Computed values

compound, symmetry, system, functional, "minimum ΔE_swap for one atom pair (MLIP energies and geometries, no DFT relaxation) [eV]", "machine-learned potential energy difference, lowest competing ordering minus the given structure, in cells relaxed by that potential and not by DFT (smallest cells, or any size if clearly below that structure) [meV per atom]"
ferric titanate, "Cmcm, #63", pair: Fe Ti, a learned potential, -0.04, -7